ScZrTi2P2 [I4mm], (100) surface, 7.3 Å film by DFT-HSE06 (remark: doubtful: it includes the strain energy of another functional's geometry) => specific surface energy 2.05 J/m2
C14 Nb2Ni3Si, (10-10)-oriented surface, slab thickness = 12.5 Å by DFT-PBEsol => specific surface energy 2.72 J/m2
tetragonal BaPdSn3 [I4mm, no. 107], (100)-oriented surface, slab thickness = 7.3 Å by DFT-PBEsol => specific surface energy 0.72 J/m2
tetragonal ScZr4In5 [P4/mmm, no. 123], (110)-oriented surface, slab thickness = 8.8 Å by DFT-HSE06 (remark: doubtful: it includes the strain energy of another functional's geometry) => specific surface energy 1.34 J/m2
tetragonal Ti2TaIr [P4/mmm, no. 123], (110)-oriented surface, slab thickness = 4.4 Å by DFT-PBEsol => specific surface energy 2.28 J/m2
tetragonal MgAgCu2 [I-4m2, no. 119], (100)-oriented surface, slab thickness = 3.8 Å by DFT-r2SCAN => specific surface energy 1.12 J/m2
MnRuNiGa [F-43m], (110) surface, 8.3 Å film by DFT-HSE06 (remark: doubtful: it includes the strain energy of another functional's geometry) => specific surface energy 1.91 J/m2
hexagonal HfRh3Ge2 [P63/mmc, no. 194], (10-10)-oriented surface, slab thickness = 11.0 Å by DFT-r2SCAN => specific surface energy 1.91 J/m2
monoclinic TaNbCo2 [P21/m, no. 11], (010)-oriented surface, slab thickness = 5.9 Å by MACE-MPA-0 (machine-learned potential) => specific surface energy 2.25 J/m2
tetragonal Sc3PtNi2 [P4/mmm, no. 123], (101)-oriented surface, slab thickness = 12.0 Å by BEEF-vdW (remark: doubtful: it includes the strain energy of another functional's geometry) => specific surface energy 1.74 J/m2
MgBeSe2 [P3m1], (11-20) surface, 5.8 Å film by SevenNet-l3i5 (machine-learned potential) => specific surface energy 0.30 J/m2
rhombohedral YAu4Zn3 [R-3m, no. 166], (10-10)-oriented surface, slab thickness = 5.1 Å by N12 (remark: doubtful: it includes the strain energy of another functional's geometry) => specific surface energy 0.96 J/m2
tetragonal Ti2Mo2Rh [I4/mmm, no. 139], (110)-oriented surface, slab thickness = 6.6 Å by PET-OMat-S (machine-learned potential) => specific surface energy 2.33 J/m2
tetragonal LaCuZnGa2 [I-4m2, no. 119], (100)-oriented surface, slab thickness = 8.5 Å by DFT-r2SCAN => specific surface energy 1.34 J/m2
monoclinic MoRuGe4 [P21/m, no. 11], (100)-oriented surface, slab thickness = 18.9 Å by DFT (LDA) (remark: doubtful: it includes the strain energy of another functional's geometry) => specific surface energy 1.44 J/m2
tetragonal SrAl2Te4 [I422, no. 97], (100)-oriented surface, slab thickness = 4.1 Å by DFT-HSE06 => specific surface energy 0.17 J/m2
hexagonal TaIrRh [P63/mmc, no. 194], (10-10)-oriented surface, slab thickness = 11.4 Å by DFT-PBEsol => specific surface energy 2.65 J/m2
tetragonal TiNb2Ru3 [P4/mmm, no. 123], (101)-oriented surface, slab thickness = 11.6 Å by HISS (remark: doubtful: it includes the strain energy of another functional's geometry) => specific surface energy 2.72 J/m2
rhombohedral Pd2AgCuIn [R3m, no. 160], (11-20)-oriented surface, slab thickness = 8.7 Å by DFT-HSE06 (remark: doubtful: it includes the strain energy of another functional's geometry) => specific surface energy 0.55 J/m2
trigonal Na2Ta2SeS3 [P3m1, no. 156], (11-20)-oriented surface, slab thickness = 5.1 Å by HISS (remark: doubtful: it includes the strain energy of another functional's geometry) => specific surface energy 1.12 J/m2
triclinic Pb2AuI7 [P-1, no. 2], (100)-oriented surface, slab thickness = 4.3 Å by r²SCAN+SOC (remark: doubtful: it includes the strain energy of another functional's geometry) => specific surface energy 0.08 J/m2
tetragonal Ta4WRu [P4/mmm, no. 123], (110)-oriented surface, slab thickness = 6.8 Å by PET-OMat-S (machine-learned potential) => specific surface energy 2.60 J/m2
monoclinic MgSnGe2O6 [C2/c, no. 15], (001)-oriented surface, slab thickness = 8.0 Å by r²SCAN+rVV10 => specific surface energy 1.02 J/m2
RbKSe5 [Cm], (010) surface, 21.0 Å film by HISS (remark: doubtful: it includes the strain energy of another functional's geometry) => specific surface energy 0.16 J/m2
cubic IrRh3 [Pm-3m, no. 221], (111)-oriented surface, slab thickness = 6.6 Å by HSE12s (remark: doubtful: it includes the strain energy of another functional's geometry) => specific surface energy 2.31 J/m2
cubic Hf4AuS8 [F-43m, no. 216], (001)-oriented surface, slab thickness = 5.2 Å by WC (remark: doubtful: it includes the strain energy of another functional's geometry) => specific surface energy 0.61 J/m2
orthorhombic Hf3Pd2NiGaAl2 [Amm2, no. 38], (010)-oriented surface, slab thickness = 6.1 Å by PET-OMat-S (machine-learned potential) => specific surface energy 1.79 J/m2
ZrNbNiSi2 [C2/m], (001) surface, 8.2 Å film by PET-OMat-S (machine-learned potential) => specific surface energy 1.94 J/m2
hexagonal Co2PdNi [P-6m2, no. 187], (11-20)-oriented surface, slab thickness = 7.7 Å by SevenNet-0 (machine-learned potential) => specific surface energy 1.82 J/m2
tetragonal VW2Ge3Si3 [I4mm, no. 107], (110)-oriented surface, slab thickness = 9.1 Å by MACE-MPA-0 (machine-learned potential) => specific surface energy 1.43 J/m2
cubic ZrNi2Sn [Fm-3m, no. 225], (110)-oriented surface, slab thickness = 6.6 Å by DFT-r2SCAN => specific surface energy 1.59 J/m2
orthorhombic CaRu2Ga3 [Cmcm, no. 63], (110)-oriented surface, slab thickness = 18.1 Å by DFT-HSE06 (remark: doubtful: it includes the strain energy of another functional's geometry) => specific surface energy 1.44 J/m2